Computed values

BaTe4 (Cmmm), no spin
functional: r²SCAN+rVV10
E$_{form}$: -0.69 eV per atom

CsBaAsSe4 (Pnma)
functional: r²SCAN+rVV10
volume: 33.6 Å³ per atom